[r2SCAN] RaIrSb (space group P213), wavelength: 633, thickness: 10: minimum ħω_p over polarizations = 2.32 eV, spectral reflectance at 633 nm = 42 %, plasmonic figure of merit −ε′/ε″ at 633 nm = 0.00, perceptual lightness L* = 76, a* (CIE 1976 L*a*b*) = -7, b* value = 2
[r2SCAN+rVV10] Na11Ni4Ga2Al (space group P-4m2), wavelength: 555, thickness: 10: minimum ħω_p over polarizations = 2.30 eV, ω_p,mid/ω_p,max (principal values) = 1, width of the spectral range with hyperbolic behavior = 0.00 eV
[PBEsol] DyPd2In (space group Fm-3m), wavelength: 633, thickness: 10: minimum ħω_p over polarizations = 5.79 eV, ω_p,mid/ω_p,max (principal values) = 1, spectral reflectance at 633 nm = 59 %, plasmonic figure of merit −ε′/ε″ at 633 nm = 0.96, perceptual lightness L* = 69, a* (CIE 1976 L*a*b*) = 18
[PBEsol] SrCa2Pd (space group Cmcm), wavelength: 532, thickness: 10: minimum ħω_p over polarizations = 2.14 eV, ω_p,mid/ω_p,max (principal values) = 0.92, spectral reflectance at 532 nm = 61 %, plasmonic figure of merit −ε′/ε″ at 532 nm = 1.02, perceptual lightness L* = 83, a* (CIE 1976 L*a*b*) = -4
[PBEsol] MgZnGa (space group Imm2), wavelength: 300, thickness: 10: minimum ħω_p over polarizations = 8.33 eV, ω_p,mid/ω_p,max (principal values) = 0.95, spectral reflectance at 300 nm = 89 %, plasmonic figure of merit −ε′/ε″ at 300 nm = 4.70, perceptual lightness L* = 95, a* (CIE 1976 L*a*b*) = -1
[PBEsol] HfCu2Si2 (space group I4/mmm), wavelength: 633, thickness: 10: minimum ħω_p over polarizations = 3.20 eV, ω_p,mid/ω_p,max (principal values) = 1, spectral reflectance at 633 nm = 56 %, plasmonic figure of merit −ε′/ε″ at 633 nm = 0.00, perceptual lightness L* = 79, a* (CIE 1976 L*a*b*) = 0.00
[PBE] CaPd2Sn (space group Fm-3m), wavelength: 633, thickness: 10: minimum ħω_p over polarizations = 6.17 eV, spectral reflectance at 633 nm = 64 %, plasmonic figure of merit −ε′/ε″ at 633 nm = 0.77, perceptual lightness L* = 77, a* (CIE 1976 L*a*b*) = 9, b* value = 11
[PBEsol] Ir2GaGe (space group Fm-3m), wavelength: 800, thickness: 10: minimum ħω_p over polarizations = 6.04 eV, spectral reflectance at 800 nm = 62 %, plasmonic figure of merit −ε′/ε″ at 800 nm = 0.36, perceptual lightness L* = 76, a* (CIE 1976 L*a*b*) = 3, b* value = -1